First-principles data

optPBE-vdW run on cubic PbO [Fm-3m] finished: polycrystalline P-wave velocity = 3.714 km s⁻¹, transverse elastic wave velocity in the polycrystal = 1.951 km s⁻¹, elastic-constant Debye temperature TD = 246.2 K
SevenNet-l3i5 (machine-learned potential) run on cubic HfNi4Au [F-43m] finished: polycrystalline P-wave velocity = 4.812 km s⁻¹, transverse elastic wave velocity in the polycrystal = 2.174 km s⁻¹, elastic-constant Debye temperature TD = 308.6 K
PET-OMat-S (machine-learned potential) run on cubic HfNi4Zn [F-43m] finished: polycrystalline P-wave velocity = 5.106 km s⁻¹, transverse elastic wave velocity in the polycrystal = 2.744 km s⁻¹, elastic-constant Debye temperature TD = 390.5 K
PET-MAD-S 1.6 (machine-learned potential) run on cubic Pd3Cd [Pm-3m] finished: polycrystalline P-wave velocity = 4.109 km s⁻¹, transverse elastic wave velocity in the polycrystal = 1.792 km s⁻¹, elastic-constant Debye temperature TD = 240.0 K
AM05 run on pyrite-type PbO2 finished: polycrystalline P-wave velocity = 4.691 km s⁻¹, transverse elastic wave velocity in the polycrystal = 2.403 km s⁻¹, elastic-constant Debye temperature TD = 340.8 K
MACE-MPA-0 (machine-learned potential) run on cubic PtAg3 [Pm-3m] finished: polycrystalline P-wave velocity = 3.636 km s⁻¹, transverse elastic wave velocity in the polycrystal = 1.759 km s⁻¹, elastic-constant Debye temperature TD = 227.8 K
PET-OMat-S (machine-learned potential) run on cubic La6YSe8 [Fm-3m] finished: polycrystalline P-wave velocity = 4.107 km s⁻¹, transverse elastic wave velocity in the polycrystal = 2.265 km s⁻¹, elastic-constant Debye temperature TD = 242.3 K
SevenNet-l3i5 (machine-learned potential) run on cubic Ti3SnC [Pm-3m] finished: polycrystalline P-wave velocity = 6.451 km s⁻¹, transverse elastic wave velocity in the polycrystal = 3.219 km s⁻¹, elastic-constant Debye temperature TD = 431.5 K